Calculated properties

## Na2TlSb (space group Fm-3m)
r2SCAN shifted to the HSE06 gap with spin–orbit coupling results
refractive index in the long-wavelength limit: 6.08
optical dielectric constant: 36.9
real part of the complex refractive index at 589 nm: 2.32
threshold energy for direct absorption of 1 per micrometer: 0.43 eV
calculated offset of the absorption onset above the band gap: 0.10 eV
threshold energy for direct absorption of 10 per micrometer: 0.77 eV

## Mo3Y2O12 (space group Pba2)
r2SCAN shifted to the HSE06 gap results
refractive index in the long-wavelength limit: 1.91
optical dielectric constant: 3.65
real part of the complex refractive index at 589 nm: 1.96
birefringence Δn at long wavelengths: 0.032
birefringence value (Δn) at λ = 589 nm: 0.035
Abbe number: 29
measured: Mo3Y2O12 (phase not stated): refractive index = 2.031 (at 589 nm)

## PuTlNa2Br6 (space group R3)
r2SCAN+rVV10 shifted to the HSE06 gap results
refractive index in the long-wavelength limit: 1.77
optical dielectric constant: 3.12
real part of the complex refractive index at 589 nm: 1.80
birefringence Δn at long wavelengths: 0.011
birefringence value (Δn) at λ = 589 nm: 0.012
Abbe number: 35

## ThCeS4 (space group P4/mmm)
r2SCAN shifted to the HSE06 gap results
refractive index in the long-wavelength limit: 2.93
optical dielectric constant: 8.57
real part of the complex refractive index at 589 nm: 4.26
birefringence Δn at long wavelengths: 0.011
birefringence value (Δn) at λ = 589 nm: 0.036
threshold energy for direct absorption of 1 per micrometer: 2.03 eV

## MgRb3Cs3F8 (space group R-3m)
r2SCAN shifted to the HSE06 gap results
refractive index in the long-wavelength limit: 1.44
optical dielectric constant: 2.08
real part of the complex refractive index at 589 nm: 1.45
birefringence Δn at long wavelengths: 0.001
birefringence value (Δn) at λ = 589 nm: 0.001
Abbe number: 84

## C5H5AuClNO (space group P-1)
r2SCAN+rVV10 shifted to the HSE06 gap results
refractive index in the long-wavelength limit: 1.90
optical dielectric constant: 3.62
real part of the complex refractive index at 589 nm: 1.99
birefringence Δn at long wavelengths: 0.363
birefringence value (Δn) at λ = 589 nm: 0.440
Abbe number: 11

## CuEuSeF (space group P4/nmm)
r2SCAN shifted to the HSE06 gap results
refractive index in the long-wavelength limit: 2.42
optical dielectric constant: 5.87
real part of the complex refractive index at 589 nm: 2.64
birefringence Δn at long wavelengths: 0.133
birefringence value (Δn) at λ = 589 nm: 0.211
threshold energy for direct absorption of 1 per micrometer: 2.26 eV

## W2VTlO8 (space group P-3m1)
r2SCAN+U shifted to the HSE06 gap results
refractive index in the long-wavelength limit: 1.90
optical dielectric constant: 3.63
real part of the complex refractive index at 589 nm: 1.95
birefringence Δn at long wavelengths: 0.019
birefringence value (Δn) at λ = 589 nm: 0.015
Abbe number: 28

## SnRbCsSe3 (space group C2/m)
r2SCAN+rVV10 shifted to the HSE06 gap results
refractive index in the long-wavelength limit: 2.11
optical dielectric constant: 4.44
real part of the complex refractive index at 589 nm: 2.24
birefringence Δn at long wavelengths: 0.108
birefringence value (Δn) at λ = 589 nm: 0.109
threshold energy for direct absorption of 1 per micrometer: 2.75 eV

## TlInCr2O8·2H2O (space group C2/m)
r2SCAN shifted to the HSE06 gap results
refractive index in the long-wavelength limit: 2.05
optical dielectric constant: 4.21
real part of the complex refractive index at 589 nm: 2.15
birefringence Δn at long wavelengths: 0.099
birefringence value (Δn) at λ = 589 nm: 0.113
Abbe number: 12

## ScY2Na3S6 (space group C2/m)
r2SCAN shifted to the HSE06 gap results
refractive index in the long-wavelength limit: 2.24
optical dielectric constant: 5.00
real part of the complex refractive index at 589 nm: 2.35
birefringence Δn at long wavelengths: 0.120
birefringence value (Δn) at λ = 589 nm: 0.152
Abbe number: 14

## CoCl2·2H2O (space group C2/m)
r2SCAN+U+rVV10 shifted to the HSE06 gap results
refractive index in the long-wavelength limit: 1.69
optical dielectric constant: 2.86
real part of the complex refractive index at 589 nm: 1.71
birefringence Δn at long wavelengths: 0.072
birefringence value (Δn) at λ = 589 nm: 0.076
Abbe number: 47
measured: refractive index = 1.62

## In2SrO4 (space group Fd-3m)
r2SCAN shifted to the HSE06 gap results
refractive index in the long-wavelength limit: 1.90
optical dielectric constant: 3.60
real part of the complex refractive index at 589 nm: 1.94
Abbe number: 27
threshold energy for direct absorption of 1 per micrometer: 3.94 eV
calculated offset of the absorption onset above the band gap: 0.63 eV

## Gd4VO4Se4 (space group C2/m)
r2SCAN shifted to the HSE06 gap results
refractive index in the long-wavelength limit: 2.57
optical dielectric constant: 6.63
real part of the complex refractive index at 589 nm: 2.82
birefringence Δn at long wavelengths: 0.231
birefringence value (Δn) at λ = 589 nm: 0.545
threshold energy for direct absorption of 1 per micrometer: 1.92 eV

## KCoS2 (space group P-3m1)
r2SCAN shifted to the HSE06 gap results
refractive index in the long-wavelength limit: 2.71
optical dielectric constant: 7.33
real part of the complex refractive index at 589 nm: 3.04
birefringence Δn at long wavelengths: 0.486
birefringence value (Δn) at λ = 589 nm: 0.709
threshold energy for direct absorption of 1 per micrometer: 2.79 eV

## C10H10BrNS (space group P-1)
r2SCAN+rVV10 shifted to the HSE06 gap results
refractive index in the long-wavelength limit: 1.85
optical dielectric constant: 3.44
real part of the complex refractive index at 589 nm: 1.92
birefringence Δn at long wavelengths: 0.400
birefringence value (Δn) at λ = 589 nm: 0.459
Abbe number: 18